Calculated properties

r2SCAN predicts that Al3NbMo4 (P4/mmm) (-1.5% biaxial strain in the (100) plane) has a length of lattice vector c of 5.669 Å, a density of 7.522 g/cm3, an avg. NN distance rNN of 2.607 Å, a minimum first-shell coordination distance d_min of Al of 2.623 Å, a maximum first-shell bond length around aluminum of 2.838 Å and an out-of-plane strain ε⊥ for the (100) orientation of 0.761 %.